First-principles data

We ran harmonic transition-state theory on RPBE//rev-vdW-DF2 on the reaction Mo(PhEt)2* → Mo(cyclo[C(CHCH3)CHCHCHCHCH])(PhEt)* + H* on Mo(110) precovered with 4.6 CN per nm² (1.75 nm² cell, PhEt: ethylbenzene) and found that its base-10 logarithm of the per-site reverse rate constant in s⁻¹ at 300 °C and unit coverages is 12.3. When the reaction SiN(CH3)2* → N(CH3)2* + Si* on Si-terminated tetragonal MoSi2(112) is calculated with harmonic transition-state theory on r²SCAN+rVV10//rev-vdW-DF2 (remark: the same calculation in rev-vdW-DF2 missed its lab check on barriers; no saddle, as the path falls straight to the products), the base-10 logarithm of the per-site reverse rate constant in s⁻¹ at 300 °C and unit coverages is 7.1. When the reaction CH2CCHC(CH2)O(a) → CH2CCHCCH2(a) + O(a) on PtSi(011), Si termination, b < a < c axis convention is calculated with harmonic transition-state theory on optB88-vdW//rev-vdW-DF2 (remark: the same calculation in rev-vdW-DF2 missed its lab check on barriers; the surface itself rearranges), the base-10 logarithm of the per-site reverse rate constant in s⁻¹ at 300 °C and unit coverages is 2.1. When SiICH3(a) → CH3(a) + SiI(a) at the Si-terminated NbSi2(10-12) surface is calculated with harmonic transition-state theory on r²SCAN+rVV10//rev-vdW-DF2 (remark: the same calculation in rev-vdW-DF2 missed its lab check on barriers; a pose with a barely broken bond is lower; the surface itself rearranges), the base-10 logarithm of the per-site reverse rate constant in s⁻¹ at 300 °C and unit coverages is -1.7. When the dissociation of adsorbed H2O into adsorbed OH and H on Al/Ni-terminated NiAl(110) with 10.7 preadsorbed O atoms per nm² (A = 0.94 nm²) is calculated with harmonic transition-state theory on RPBE//rev-vdW-DF2 (remark: the surface itself rearranges; an adsorbed state may be short-lived; the barrier may be too high, as the path starts above the reactants' lowest state), the base-10 logarithm of the per-site reverse rate constant in s⁻¹ at 300 °C and unit coverages is 1.9. We ran harmonic transition-state theory on r²SCAN+rVV10//rev-vdW-DF2 on the reaction MoCp2(NH)* → MoCp2* + NH* on Mo/N-terminated β-Mo2N(001) (remark: the same calculation in rev-vdW-DF2 missed its lab check on barriers; the barrier may be far too high, as the path may not begin at the reactant's lowest pose) and found that its base-10 logarithm of the per-site reverse rate constant in s⁻¹ at 300 °C and unit coverages is 2.8. We ran harmonic transition-state theory on RPBE//rev-vdW-DF2 on the reaction Ti(N(CH3)2)3(Cp)* → Ti(CH3NCH2)(N(CH3)2)2(Cp)* + H* on Si-terminated C54-TiSi2(111) (remark: the barrier may be too low, as DFT didn't follow the whole path) and found that its base-10 logarithm of the per-site reverse rate constant in s⁻¹ at 300 °C and unit coverages is 5.1 and its log10 of the reaction probability per incident gas molecule at 300 °C is -23.1. We ran harmonic transition-state theory on optB88-vdW//rev-vdW-DF2 on the reaction CCCC* → 2 C2* on Al-terminated Al3Ta(110) (remark: the same calculation in rev-vdW-DF2 missed its lab check on barriers; a lower minimum than the products' lies just after the saddle) and found that its base-10 logarithm of the per-site reverse rate constant in s⁻¹ at 300 °C and unit coverages is 9.9.